r2SCAN+rVV10 run on Pca2_1 Hf0.5Zr0.5O2 (001) slab in vacuum (6 cation layers), polar c axis, alternating Hf and Zr planes, 1 HF adsorbed on each surface per 26 Å² cell, surfaces labeled by the as-cut polarization (remark: not checked against measurements; the film left that phase as it relaxed, and what it became depends on the search) finished: excess stress per face along the cell's 5.04 Å edge (positive if tensile) = -3.08 N/m, excess stress per face perpendicular to the cell's 5.04 Å edge (positive if tensile) = 4.33 N/m, magnitude of the shear excess stress per face along the cell's 5.04 Å edge = 1.58 N/m